Calculated properties

Q: What does LDA (VWN) give for LaNi<sub>3</sub>Ag<sub>2</sub> intermetallic (Cmmm, orthorhombic) (using the LaNi<sub>3</sub>Cu<sub>2</sub> cell parameters)?
A: The density of states within about 0.2 eV of the Fermi level is 0.543 states/eV per atom.

Task: estimate the SCAN result for BaAs2 (P21/m).
Answer: density of states within about 0.2 eV of the Fermi level 0.191 states/eV per atom

Task: estimate the BEEF-vdW result for Ta<sub>2</sub>Nb<sub>2</sub>Pt intermetallic (Cm, monoclinic) (uniaxially strained by +3.6% along [010], zero transverse strain).
Answer: density of states within about 0.2 eV of the Fermi level 0.866 states/eV per atom, energy relative to the unstrained cell 17.36 meV/atom and uniaxial stress, positive in tension 8.743 GPa

Q: What does PBEsol+SOC give for the titanium iridium germanide TiIrGe (F-43m, cubic)?
A: The density of states within about 0.2 eV of the Fermi level is 1.425 states/eV per atom and the mean Fermi velocity is 2.113 10⁵ m/s.